First-principles data

Task: estimate the r2SCAN result for GaCu$_{2}$Sc$_{3}$ (P4/mmm).
Answer: gallium 4p occupation number per atom 2.6 and band center ε_4p − E$_{F}$ of occupied Ga states -2.46 eV

Q: What does r2SCAN give for RbPdNp2S4 (Cmcm)?
A: The rubidium 4p occupation number per atom is 6.0, the band center ε_4p − E$_{F}$ of occupied Rb states is -11.18 eV, the palladium 4d occupation number per atom is 9.2, the band center ε_4d − E$_{F}$ of occupied Pd states is -2.49 eV, the neptunium 6d occupation number per atom is 2.1 and the neptunium 5f occupation number per atom is 4.1.

Q: What does r2SCAN give for Sn$_{2}$V$_{4}$CN (P-3m1)?
A: The vanadium 3d occupation number per atom is 3.8, the band center ε_3d − E$_{F}$ of occupied V states is -2.37 eV, the tin 5s occupation number per atom is 1.4, the band center ε_5s − E$_{F}$ of occupied Sn states is -7.87 eV, the tin 5p occupation number per atom is 2.8 and the band center ε_5p − E$_{F}$ of occupied Sn states is -3.83 eV.

Q: What does r2SCAN give for CoGeS (P21/c)?
A: The cobalt 3d occupation number per atom is 7.9, the Co 3d-band center vs. VBM (occupied states) is -2.00 eV, the germanium 4s occupation number per atom is 1.6, the Ge 4s-band center vs. VBM (occupied states) is -8.09 eV, the germanium 4p occupation number per atom is 2.5 and the Ge 4p-band center vs. VBM (occupied states) is -3.56 eV.

Q: What does r2SCAN give for AlIr$_{4}$Sc$_{3}$ (Pmmm)?
A: The scandium 3d occupation number per atom is 1.9, the band center ε_3d − E$_{F}$ of occupied Sc states is -3.29 eV, the iridium 5d occupation number per atom is 8.1, the band center ε_5d − E$_{F}$ of occupied Ir states is -3.35 eV, the aluminum 3p occupation number per atom is 2.3 and the band center ε_3p − E$_{F}$ of occupied Al states is -4.42 eV.

Task: estimate the r2SCAN result for Al$_{2}$ZnPt$_{3}$ (P4/mmm).
Answer: platinum 5d occupation number per atom 9.1, band center ε_5d − E$_{F}$ of occupied Pt states -4.44 eV, zinc 3d occupation number per atom 10, band center ε_3d − E$_{F}$ of occupied Zn states -7.87 eV, aluminum 3p occupation number per atom 2.3 and band center ε_3p − E$_{F}$ of occupied Al states -5.45 eV

Q: What does r2SCAN+rVV10 give for C$_{13}$H$_{17}$ClN$_{4}$O$_{4}$ (P2$_{1}$)?
A: The carbon 2p occupation number per atom is 2.6, the C 2p-band center vs. VBM (occupied states) is -5.32 eV, the hydrogen 1s occupation number per atom is 0.7, the H 1s-band center vs. VBM (occupied states) is -5.37 eV, the oxygen 2p occupation number per atom is 4.7 and the O 2p-band center vs. VBM (occupied states) is -3.55 eV.

Task: estimate the r2SCAN result for SnPt$_{3}$Rh$_{2}$ (Fddd).
Answer: rhodium 4d occupation number per atom 8.3, band center ε_4d − E$_{F}$ of occupied Rh states -2.48 eV, platinum 5d occupation number per atom 9.0, band center ε_5d − E$_{F}$ of occupied Pt states -3.60 eV, tin 5s occupation number per atom 1.3 and band center ε_5s − E$_{F}$ of occupied Sn states -8.83 eV